crystal & system & functional & remark & result \\
\hline
atomic S on OH-terminated amorphous SiO2 (4.1 OH nm⁻²) & surface concentration 0.69E14 cm-2 & r²SCAN+rVV10 & one small patch, and a learned potential made the glass; the surface is metastable, as it has a lower form; a bond of the surface opens & substrate deformation energy E_def,sub 4.46 eV; E_int between the deformed adsorbate and surface -6.05 eV; nonlocal dispersion contribution to the adsorption energy -0.13 eV; change in zero-point vibrational energy on adsorption 0.06 eV; top harmonic vibrational wavenumber of the adsorbate 855 cm-1 \\
CO adsorbed on chlorinated m-HfO2(-111) (2.3 nm⁻² terminal Cl, 6.9 nm⁻² bridging Cl) & adsorbed as the whole molecule, 0.76 per square nanometre & r²SCAN+rVV10 & - & substrate deformation energy E_def,sub 0.00 eV; E(adsorbate in adsorbed geometry) − E(relaxed free adsorbate) 0.00 eV; E_int between the deformed adsorbate and surface -0.15 eV; nonlocal dispersion contribution to the adsorption energy -0.09 eV; change in zero-point vibrational energy on adsorption 0.02 eV; top harmonic vibrational wavenumber of the adsorbate 2199 cm-1 \\
Zr(NEtMe)4 adsorbed on Si(111), with one H on each top Si atom & adsorbed as the whole molecule, 0.65 per square nanometre & r²SCAN+rVV10 & - & substrate deformation energy E_def,sub 0.01 eV; E(adsorbate in adsorbed geometry) − E(relaxed free adsorbate) 0.06 eV; E_int between the deformed adsorbate and surface -0.68 eV; nonlocal dispersion contribution to the adsorption energy -0.56 eV \\
Si(nPr)(OMe)3 adsorbed on Si0.5Ge0.5(100)-(2×1), with one H on each dimer atom & adsorbed as the whole molecule, 0.41 per square nanometre & r²SCAN+rVV10 & one random arrangement of the alloy & substrate deformation energy E_def,sub 0.01 eV; E(adsorbate in adsorbed geometry) − E(relaxed free adsorbate) 0.02 eV; E_int between the deformed adsorbate and surface -0.53 eV; nonlocal dispersion contribution to the adsorption energy -0.38 eV \\
tBuOH adsorbed on bare Rh(111) & adsorbed as the whole molecule, 1.01 per square nanometre & r²SCAN+rVV10 & - & substrate deformation energy E_def,sub 0.04 eV; E(adsorbate in adsorbed geometry) − E(relaxed free adsorbate) 0.05 eV; E_int between the deformed adsorbate and surface -1.14 eV; nonlocal dispersion contribution to the adsorption energy -0.46 eV \\
CH4 on clean amorphous InGaZnO4 & adsorbed as the whole molecule, 0.86 per square nanometre & r²SCAN+rVV10 & one small patch, and a learned potential made the glass & substrate deformation energy E_def,sub 0.03 eV; E(adsorbate in adsorbed geometry) − E(relaxed free adsorbate) 0.03 eV; E_int between the deformed adsorbate and surface -0.47 eV; nonlocal dispersion contribution to the adsorption energy -0.13 eV; change in zero-point vibrational energy on adsorption 0.03 eV; top harmonic vibrational wavenumber of the adsorbate 3144 cm-1 \\
Pt(MeCp)Me3 adsorbed on bare monoclinic ZrO2(-111) & adsorbed as the whole molecule, 0.75 per square nanometre & r²SCAN+rVV10 & - & substrate deformation energy E_def,sub 0.11 eV; E(adsorbate in adsorbed geometry) − E(relaxed free adsorbate) 0.12 eV; E_int between the deformed adsorbate and surface -1.31 eV; nonlocal dispersion contribution to the adsorption energy -0.62 eV \\
2,2,6,6-tetramethyl-3,5-heptanedione (enol) adsorbed on TiN(111), with a full layer of NH in the places of the next N & adsorbed as the whole molecule, 0.68 per square nanometre & r²SCAN+rVV10 & an idealized termination & substrate deformation energy E_def,sub 0.04 eV; E(adsorbate in adsorbed geometry) − E(relaxed free adsorbate) 0.08 eV; E_int between the deformed adsorbate and surface -0.94 eV; nonlocal dispersion contribution to the adsorption energy -0.68 eV \\
SiMe3(NHSiMe3) adsorbed on bare Co(0001) & adsorbed as the whole molecule, 0.68 per square nanometre & r²SCAN+rVV10 & at best metastable, as a reacted form is lower in r2SCAN+rVV10 & substrate deformation energy E_def,sub 0.02 eV; E(adsorbate in adsorbed geometry) − E(relaxed free adsorbate) 0.07 eV; E_int between the deformed adsorbate and surface -0.89 eV; nonlocal dispersion contribution to the adsorption energy -0.63 eV \\
SiCl4 adsorbed on 4H-SiC(0001), with one OH on each top Si atom & coverage 1.02 per nm², intact & r²SCAN+rVV10 & an idealized termination & substrate deformation energy E_def,sub 0.00 eV; E(adsorbate in adsorbed geometry) − E(relaxed free adsorbate) 0.00 eV; E_int between the deformed adsorbate and surface -0.38 eV; nonlocal dispersion contribution to the adsorption energy -0.28 eV; change in zero-point vibrational energy on adsorption 0.01 eV; top harmonic vibrational wavenumber of the adsorbate 615 cm-1 \\
AsMe3 adsorbed on hydroxylated α-Al2O3(0001), with 15.3 bridging OH per nm² & adsorbed as the whole molecule, 0.73 per square nanometre & r²SCAN+rVV10 & - & substrate deformation energy E_def,sub 0.03 eV; E(adsorbate in adsorbed geometry) − E(relaxed free adsorbate) 0.01 eV; E_int between the deformed adsorbate and surface -0.55 eV; nonlocal dispersion contribution to the adsorption energy -0.28 eV \\
atomic F adsorbed on bare Al(111) & coverage 0.91 per nm² & r²SCAN+rVV10 & - & substrate deformation energy E_def,sub 0.17 eV; E_int between the deformed adsorbate and surface -5.29 eV; nonlocal dispersion contribution to the adsorption energy -0.03 eV; change in zero-point vibrational energy on adsorption 0.05 eV; top harmonic vibrational wavenumber of the adsorbate 737 cm-1 \\